Formula  Symmetry  System  Method  Remark  Equilibrium activation energy of diffusion by vacancies, from its most stable site [eV]
Zr  P63/mmc  Pt impurity  RPBE on r2SCAN geometries  the same calculation in r2SCAN missed its lab check on differences between solutes  2.70
Ag  Fm-3m  dissolved Na  optB86b-vdW on r2SCAN geometries  the same calculation in r2SCAN missed its lab check on differences between solutes  1.47